First-principles data

When substitutional Na on the Ge site in zinc-blende GeSi in F-43m, no. 216 (in the growth that favours it most, with chemical potentials relative to the elements of -0.42 eV for Na and 0 eV for Ge) is calculated with r²SCAN with HSE06 band edges (remark: not converged with the cell's size; not checked against measurements), the formation energy with Fermi level at valence band top (charge -1) is 5.00 eV, the formation energy with Fermi level at valence band top (charge -2) is 5.79 eV, the formation energy with Fermi level at valence band top (charge -3) is 7.00 eV and the formation energy with Fermi level in mid gap is 4.46 eV.
We ran scalar-relativistic Hartree-Fock on an isolated pair of neutral C and Mo atoms (lowest electronic state found, relative to the separate atoms) (remark: not checked against measurements) and found that its interaction energy (1.5 Å apart) is 0.716 eV.
When the reaction Ru(PhEt)(Et-chd) → Ru(PhEt)* + Et-chd* (Ru(PhEt)(Et-chd) = (1-ethyl-1,4-cyclohexadiene)(ethylbenzene)ruthenium) at a full inhibitor layer of (dimethylamino)trimethylsilane (bound by SiMe3(NMe2) → SiC5H14N* + ½ H2; 1.9 per nm²) on bare Ru(0001) (1.57 nm² cell, gas at 10 Pa) is calculated with transition-state theory on optB88-vdW//r²SCAN+rVV10 (remark: not checked against measurements; from a constrained structure, not a true saddle; the inhibitors move aside, over an unknown barrier; with estimated vibrations), the Arrhenius activation energy of the reaction from the adsorbed state (250 °C) is 2.49 eV, the log10 of the rate constant of the reaction from the adsorbed state in s⁻¹ (250 °C) is -9.0 and the log10 of the reaction probability per collision (250 °C) is -22.5.
We ran scalar-relativistic r²SCAN on an isolated S⁰–Ba⁰ atom pair (lowest electronic state found, spin-unrestricted) and found that its expectation value of S² (0.25 Å apart) is 6.00, its expectation value of S² (0.3 Å apart) is 2.65, its expectation value of S² (0.35 Å apart) is 0.00, its expectation value of S² (0.4 Å apart) is 0.00, its expectation value of S² (0.45 Å apart) is 0.00 and its expectation value of S² (0.5 Å apart) is 2.01.
When a Si atom (bonded to 3 O at 1.63 to 1.65 Å and 1 Si at 2.47 Å; 1.4 Å from the defect's centre; 2.2 Å into the amorphous SiO2 from the Si/SiO2 interface at the channel's lower face) at an O vacancy (charge 0; 0.9 Å into the amorphous SiO2 from the Si/SiO2 interface at the channel's lower face) in a stack of HfO2/SiO2 on Si(001) is calculated with HSE06 ΔSCF (remark: atoms' shifts narrowly missed their lab check; one small model of the interface; the frozen core made Si's shifts 12% too large in test molecules; includes this model's interface dipole), the core-level Si 2p binding-energy shift (relative to the mean line inside the Si without the defect) is 3.00 eV.
We ran r²SCAN+rVV10 on the reaction O-H* + Si(nPr)(OMe)3 → O-Si(nPr)(OMe)2* + MeOH (Si(nPr)(OMe)3 = trimethoxy(propyl)silane) on a-SiO2 (4.1 OH/nm²) (1.45 nm² cell) (remark: one patch of a glass that a learned potential made; the slab has a lower form) and found that its length of the new Si-O bond in the product is 1.63 Å.
We ran ωB97M-V//ωB97X-D3(BJ) on electron-impact ion-pair formation from gas-phase HfBr2 giving HfBr⁺ and Br⁻ (remark: not checked against measurements; spin-contaminated) and found that its thermochemical threshold energy at 0 K is 8.22 eV.
When an Al atom (bonded to 5 O at 1.84 to 1.96 Å; 5.8 Å into the amorphous Al2O3 from the interface) in a stack of amorphous-Al2O3/bixbyite-In2O3(001) stack is calculated with hybrid DFT (HSE06) (remark: one small model of the interface), the intrinsic-atomic-orbital (IAO) charge of Al (ground state) is 1.33 e.